## non-crystalline Ga-Zn oxide of metal composition Ga:Zn = 5:1, O atom (bonded to 2 Ga and 1 Zn; 2.96 Å from the defect) at an O vacancy (charge 0; the missing O was bonded to 3 Ga; nearest metals Ga at 1.6 Å, Ga at 1.6 Å, Ga at 2.9 Å, Zn at 3.7 Å and Ga at 3.7 Å)
r2SCAN meta-GGA results
remark: not checked against measurements; a learned potential made the glass; with the core hole its sign may differ
initial-state O 1s core-level binding energy shift relative to the O average in the defect-free film: -0.20 eV
initial-state O 1s core-level binding energy shift relative to the same atom in the defect-free structure: 0.29 eV

## amorphous Ga-Zn oxide (Ga:Zn = 2:1), O atom (bonded to 1 Ga and 2 Zn; 3.16 Å from the defect) at an O vacancy (charge +2; the missing O was bonded to 3 Ga; nearest metals Ga at 1.9 Å, Ga at 1.9 Å, Ga at 2.1 Å, Ga at 3.2 Å and Zn at 3.5 Å)
r2SCAN meta-GGA results
remark: not checked against measurements; a learned potential made the glass; includes a lasting rearrangement of the glass; without the cell's charged background, about 0.2 eV higher per unit of positive charge; with the core hole its sign may differ
initial-state O 1s core-level binding energy shift relative to the O average in the defect-free film: 0.02 eV
initial-state O 1s core-level binding energy shift relative to the same atom in the defect-free structure: 0.45 eV